Computed values

compound, symmetry, functional, result
Zn2Ga3Al, P21/m, r2SCAN, average Bader volume of Zn 17.0 Å³; average Bader volume of Ga 20.4 Å³; average Bader volume of Al 13.0 Å³
rhombohedral Rb3Cu3P2, "R-3m, no. 166", r2SCAN+rVV10, average Bader volume of Rb 26.8 Å³; average Bader volume of Cu 19.3 Å³; average Bader volume of P 30.6 Å³
monoclinic NaCr5Se8, "C2/m, no. 12", r2SCAN, average Bader volume of Na 12.7 Å³; average Bader volume of Cr 10.7 Å³; average Bader volume of Se 29.4 Å³
orthorhombic Sr3Au5, "Cmcm, no. 63", r2SCAN, average Bader volume of Sr 19.7 Å³; average Bader volume of Au 30.3 Å³
tetragonal BaCa2Ti2O7, "I4/mmm, no. 139", r2SCAN, average Bader volume of Ba 20.1 Å³; average Bader volume of Ca 12.2 Å³; average Bader volume of Ti 6.7 Å³; average Bader volume of O 13.4 Å³
orthorhombic V12Sn3As, "Pmmm, no. 47", r2SCAN, average Bader volume of V 12.5 Å³; average Bader volume of Sn 21.9 Å³; average Bader volume of As 19.3 Å³
tetragonal Ta3W2Rh, "P4/mmm, no. 123", r2SCAN, average Bader volume of Ta 14.4 Å³; average Bader volume of W 18.6 Å³; average Bader volume of Rh 18.8 Å³
Na3Tl5I8, R-3m, r2SCAN+rVV10, average Bader volume of Na 10.7 Å³; average Bader volume of Tl 33.3 Å³; average Bader volume of I 52.7 Å³
tetragonal Sc4Co3Cu, "P4/mmm, no. 123", r2SCAN, average Bader volume of Sc 11.0 Å³; average Bader volume of Co 20.7 Å³; average Bader volume of Cu 21.3 Å³
orthorhombic Ba3Ga2Al2, "Immm, no. 71", r2SCAN, average Bader volume of Ba 33.2 Å³; average Bader volume of Ga 42.9 Å³; average Bader volume of Al 25.6 Å³
monoclinic HgAs2S4, "C2/m, no. 12", r2SCAN+rVV10, average Bader volume of Hg 23.4 Å³; average Bader volume of As 17.7 Å³; average Bader volume of S 24.7 Å³
monoclinic Cu2NiGeS4, "C2, no. 5", r2SCAN, average Bader volume of Cu 13.3 Å³; average Bader volume of Ni 12.9 Å³; average Bader volume of Ge 13.2 Å³; average Bader volume of S 22.7 Å³
rhombohedral LaNb2Co9, "R-3m, no. 166", r2SCAN, average Bader volume of La 18.4 Å³; average Bader volume of Nb 14.9 Å³; average Bader volume of Co 12.8 Å³
Ti5Co6Pd, Cmmm, r2SCAN, average Bader volume of Ti 9.7 Å³; average Bader volume of Co 15.3 Å³; average Bader volume of Pd 17.5 Å³
monoclinic Zr2Bi, "C2/m, no. 12", r2SCAN, average Bader volume of Zr 20.6 Å³; average Bader volume of Bi 31.9 Å³
tetragonal HfNiCu, "I4mm, no. 107", r2SCAN, average Bader volume of Hf 13.2 Å³; average Bader volume of Ni 15.1 Å³; average Bader volume of Cu 14.7 Å³
monoclinic Sc2Zr3Al3, "Pm, no. 6", r2SCAN, average Bader volume of Sc 12.8 Å³; average Bader volume of Zr 20.2 Å³; average Bader volume of Al 25.9 Å³
rhombohedral manganese(III) sulfide (Mn2S3), "R-3, no. 148", r2SCAN, average Bader volume of Mn 9.9 Å³; average Bader volume of S 24.1 Å³
MgInMoF6, P-31c, r2SCAN+U, average Bader volume of Mg 4.5 Å³; average Bader volume of In 31.0 Å³; average Bader volume of Mo 13.4 Å³; average Bader volume of F 16.3 Å³
monoclinic Rb4AgAuSb2, "C2/m, no. 12", r2SCAN+rVV10, average Bader volume of Rb 31.0 Å³; average Bader volume of Ag 33.3 Å³; average Bader volume of Au 37.7 Å³; average Bader volume of Sb 48.5 Å³
cubic CaYZn2, "Fm-3m, no. 225", r2SCAN, average Bader volume of Ca 14.3 Å³; average Bader volume of Y 18.9 Å³; average Bader volume of Zn 29.7 Å³
tetragonal Ca2LaN, "P4/nmm, no. 129", r2SCAN+rVV10, average Bader volume of Ca 31.3 Å³; average Bader volume of La 23.6 Å³; average Bader volume of N 17.9 Å³
tetragonal GdPt2AlSi, "P4/nmm, no. 129", r2SCAN, average Bader volume of Gd 16.9 Å³; average Bader volume of Pt 26.9 Å³; average Bader volume of Al 7.0 Å³; average Bader volume of Si 11.7 Å³
tetragonal Sr2Pt3ZnGa4, "P-4m2, no. 115", r2SCAN, average Bader volume of Sr 18.0 Å³; average Bader volume of Pt 27.0 Å³; average Bader volume of Zn 17.2 Å³; average Bader volume of Ga 16.2 Å³